Simulation summary

calcium tin fluoride (CaSn$_2$F$_6$) (space group P$\bar{1}$, no. 2) by r2SCAN+rVV10 => conduction-band effective mass at 8° to the b direction 0.51 m₀, electron effective mass at 5° from the a axis 1.3 m₀, m$_e$* at 3° from the ab-plane normal 20 m₀
Cs3Rb2US6 (space group C2/m) by r2SCAN+rVV10 => magnetisation μ$_{0M}$ 0.028 T, DOS spin polarization at E$_F$ -99 %
ordered FeTe$_{0.5}$S$_{1.5}$ (space group Pm, no. 6) by r²SCAN => formation enthalpy -0.3 eV per atom
bismuth niobium selenide (Bi$_2$Nb$_3$Se$_6$) (space group P6$_3$/mcm, no. 193) by r2SCAN+rVV10 => wavelength of the reflectance dip 600 nm, R at the reflectance dip 38 %
lanthanum aluminum sulfide (La$_5$AlS$_4$) (space group I4/m, no. 87) by r2SCAN+rVV10 => G-modulus 39.4 GPa, tensile modulus 100 GPa, Poisson's ratio ν 0.27, density ρ 5.28 g/cc, bulk modulus −V(∂P/∂V) 73.1 GPa, universal anisotropy 1.8
cerium bismuth telluride (Ce$_3$BiTe$_2$) (space group P$\bar{3}$m1, no. 164) by r2SCAN+rVV10 => magnetisation μ$_{0M}$ 0.059 T, DOS spin polarization at E$_F$ -10 %
Gd(SeO$_4$)Cl (space group C2/m, no. 12) by r²SCAN => average Gd Bader charge 2.27 e, average Se Bader charge 3.06 e, average Cl Bader charge -0.71 e, average O Bader charge -1.16 e
ordered Ba$_{0.25}$Ca$_{0.75}$S (space group P6$_3$/mmc, no. 194) by r2SCAN+rVV10 shifted to the HSE06 gap => static refractive index n(0) 2.15, clamped-ion dielectric permittivity ε(∞) 4.62, n at 589 nm 2.24, Δn(λ → ∞) 0.028, birefringence at 589 nm 0.041, Abbe's number 18
CuIn (space group C2/m) by r²SCAN => energy width ΔE of the hyperbolic window 0.00 eV, ⟨ε$_2$^inter⟩ (800–2500 nm) 44
rubidium silver strontium iodide (Rb$_2$Ag$_2$SrI$_6$) (space group C2/m, no. 12) by r2SCAN+rVV10 => average atomic basin volume of rubidium from Bader analysis 32.1 Å3, average atomic basin volume of silver from Bader analysis 24.9 Å3, average atomic basin volume of strontium from Bader analysis 20.4 Å3, average atomic basin volume of iodine from Bader analysis 55.4 Å3
Ba2GeSb4S10 (space group P42/mbc) by r2SCAN+rVV10 shifted to the HSE06 gap => static refractive index n(0) 2.73, clamped-ion dielectric permittivity ε(∞) 7.44, n at 589 nm 3.01, Δn(λ → ∞) 0.122, birefringence at 589 nm 0.169, photon energy hν at the 1 per micron onset of direct absorption 2.43 eV
Pb$_2$Cu(PO$_4$)$_2$ (space group C2/m, no. 12) by HSE06 => theoretical energy gap 4.0 eV